Q: What does rev-vdW-DF2 give for Se incorporated on the P sublattice (Se$_\text{P}$) (next to 4 Al) in Al$_3$In$_3$N$_4$P$_2$ (P1) (1 of 4 replaced)?
A: The computed HOMO-LUMO gap is 0.000 eV.

Task: estimate the rev-vdW-DF2 result for Au substituting for Hg in CdHgS2 (Pna21) (1 in 8).
Answer: computed HOMO-LUMO gap 0.000 eV

Q: What does optB88-vdW give for Zn$_3$CdCsAs$_3$ (Pmm2)?
A: The computed HOMO-LUMO gap is 0.052 eV.

Q: What does PBEsol give for Br incorporated on the Se sublattice (Br$_\text{Se}$) (site 2 of 2) in Pb$_8$S$_3$Se$_4$Te (P4/mmm) (1 of 8 replaced)?
A: The computed HOMO-LUMO gap is 0.000 eV.

Q: What does PBEsol give for a neutral H vacancy in H4MnO2Cl2 (C2/m) (36-atom cell) (remark: not the ground state)?
A: The computed HOMO-LUMO gap is 0.391 eV.

Q: What does rVV10 give for Pd incorporated on the Ge sublattice (Pd$_\text{Ge}$) in GeSb$_2$Te$_4$ (R3m) (1 of 7 replaced) (remark: doubtful: the moment doesn't fit the electron count, so bands are partly filled on this k-mesh)?
A: The computed HOMO-LUMO gap is 0.000 eV.

Task: estimate the PBEsol result for Bi substituting for Te (next to 4 Y) in SrY2Te4 (Cmcm) (1 in 16).
Answer: computed HOMO-LUMO gap 0.000 eV

Task: estimate the RS-DDH+SOC result for SnPb$_6$S$_7$ (R$\bar{3}$).
Answer: computed HOMO-LUMO gap 0.100 eV

Task: estimate the r2SCAN result for a neutral Hg vacancy (V$_\text{Hg}$) (site 2 of 5) in ZnHg$_5$SeTe$_5$ (P1) (calculated in a cell of 36 atoms).
Answer: computed HOMO-LUMO gap 0.000 eV

Task: estimate the r²SCAN+rVV10 result for Bi incorporated on the Pb sublattice in Sn2PbMgTe4 (P2/m) (substituted fraction x = 1/4).
Answer: computed HOMO-LUMO gap 0.000 eV

Q: What does PBEsol give for neutral antisite S on the Sb sublattice (S$_\text{Sb}$) (3-fold site) in a sheet of Sb$_2$AsS$_2$ (calculated in a cell of 30 atoms)?
A: The computed HOMO-LUMO gap is 0.000 eV.

Q: What does HSE12 give for In substituting for Mo (site 3 of 3) in WMo3Se4Te4 (Pmm2) (1 in 6) (remark: doubtful: the moment doesn't fit the electron count, so bands are partly filled on this k-mesh)?
A: The computed HOMO-LUMO gap is 0.000 eV, the net magnetic moment of the simulation cell (spin only) is 1.502 μ_B and the maximum local spin moment is 0.727 μ_B.

Q: What does LDA give for a neutral Cd vacancy (V$_\text{Cd}$) (site 1 of 3) in SnCd$_3$Pb$_4$Se$_8$ (Pm) (calculated in a cell of 32 atoms)?
A: The computed HOMO-LUMO gap is 0.060 eV.

Q: What does CAM-B3LYP give for Au incorporated on the Ge sublattice (Au$_\text{Ge}$) in rutile GeO$_2$ (P4$_2$/mnm) (1 of 8 replaced)?
A: The computed HOMO-LUMO gap is 0.000 eV.

Task: estimate the WC result for Mg substituting for Li in LiSr2CuO4 (P4/mmm) (1 in 4).
Answer: computed HOMO-LUMO gap 0.000 eV

Q: What does r2SCAN give for a neutral P vacancy (site 6 of 6) in In7AlP6As2 (R3m) (48-atom cell)?
A: The computed HOMO-LUMO gap is 0.000 eV.

Q: What does HSE06 give for Ga incorporated on the Sn sublattice (Ga$_\text{Sn}$) in Sn$_2$Sr (P$\bar{3}$m1) (1 of 18 replaced)?
A: The computed HOMO-LUMO gap is 0.000 eV.

Q: What does HSE06 give for a neutral Sn vacancy (V$_\text{Sn}$) in SnSi$_4$ (I$\bar{4}$m2) (calculated in a cell of 30 atoms)?
A: The computed HOMO-LUMO gap is 0.000 eV.

Q: What does PBEsol give for Bi incorporated on the Te sublattice (Bi$_\text{Te}$) in SnAg$_2$Se$_2$Te (Cm) (1 of 6 replaced)?
A: The computed HOMO-LUMO gap is 0.000 eV.

Task: estimate the rVV10 result for V substituting for Sn in Sn2GeS2Se4 (C2/m) (1 in 6).
Answer: computed HOMO-LUMO gap 0.000 eV

Task: estimate the r2SCAN result for Tl incorporated on the Si sublattice (Tl$_\text{Si}$) in cubic BaSi$_2$ (1 of 32 replaced).
Answer: computed HOMO-LUMO gap 0.000 eV

Task: estimate the HSE06 result for Ga incorporated on the Mn sublattice (Ga$_\text{Mn}$) in CrMnF$_5$ (C2/c) (1 of 4 replaced).
Answer: computed HOMO-LUMO gap 1.570 eV, net magnetic moment of the simulation cell (spin only) 28 μ_B and maximum local spin moment 4.392 μ_B

Q: What does HSE06 give for neutral interstitial Sb (Sb$_\text{i}$) in NiFeSb$_6$ (C2/m) (calculated in a cell of 32 atoms)?
A: The computed HOMO-LUMO gap is 0.000 eV.

Task: estimate the HSE06 result for B substituting for Ge (4-fold site) in Ti4Pt3NiGe4 (P-4m2) (25% B).
Answer: computed HOMO-LUMO gap 0.000 eV

Q: What does HSE06 give for Si substituting for Hg in zinc-blende HgSe (F-43m) (1 in 16)?
A: The computed HOMO-LUMO gap is 0.000 eV.

Task: estimate the PBEsol result for a neutral O interstitial in Y2In3Al3N8 (P-4) (32-atom cell).
Answer: computed HOMO-LUMO gap 0.340 eV

Q: What does HSE06+D3(BJ) give for SnCdO$_2$ (Pmm2) (remark: doubtful: a label or description may not fit the structure that was computed)?
A: The computed HOMO-LUMO gap is 1.173 eV.

Task: estimate the PBEsol result for a neutral Br vacancy (V$_\text{Br}$) (4-fold site) in a sheet of Y$_2$OBr$_2$ (calculated in a cell of 20 atoms).
Answer: computed HOMO-LUMO gap 0.000 eV

Task: estimate the SCAN result for Cr incorporated on the Cu sublattice (Cr$_\text{Cu}$) in cubic Cu$_3$N (dopant: Cr, 8.33%).
Answer: computed HOMO-LUMO gap 0.000 eV

Task: estimate the PBEsol result for Ta substituting for Ca in CaIn2Bi2 (P63/mmc) (1 in 6) (remark: doubtful: the moment doesn't fit the electron count, so bands are partly filled on this k-mesh).
Answer: computed HOMO-LUMO gap 0.000 eV

Q: What does HISS give for InGa5BAs7 (R3m)?
A: The computed HOMO-LUMO gap is 0.099 eV.

Task: estimate the HSE06 result for neutral antisite Sc on the Nb sublattice (Sc$_\text{Nb}$) in Co$_2$NbScSb$_2$ (Pmn2$_1$) (calculated in a cell of 24 atoms).
Answer: computed HOMO-LUMO gap 0.423 eV and maximum local spin moment 1.193 μ_B